Sc2AlSi2 (space group P4/mbm), (301) surface by r²SCAN+rVV10 → E_surf 1.63 J/m²